When ZnMnO2 (space group I-42d) is calculated with r2SCAN+U, the unsigned quadrupole coupling constant (QCC) of Mn is 8.10 MHz, the highest NQR transition frequency for Mn is 2.43 MHz, the main component Vzz of the EFG tensor at O is 1.94 ×10²¹ V/m², the η of the EFG at O is 0.96, the unsigned quadrupole coupling constant (QCC) of O is 1.20 MHz and the highest NQR transition frequency for O is 0.320 MHz. We ran r2SCAN+U+rVV10 on Br7ClV3 (space group P3m1) and found that its unsigned quadrupole coupling constant (QCC) of Cl is 7.11 MHz and its highest NQR transition frequency for Cl is 3.56 MHz. We ran r2SCAN+rVV10 on ClCrTb8Te13 (space group Cmc2_1) and found that its unsigned quadrupole coupling constant (QCC) of Cl is 6.71 MHz and its highest NQR transition frequency for Cl is 3.81 MHz. When NbNiO4 (space group I4_1md) is calculated with r2SCAN+U, the unsigned quadrupole coupling constant (QCC) of Nb is 69.5 MHz and the highest NQR transition frequency for Nb is 11.5 MHz.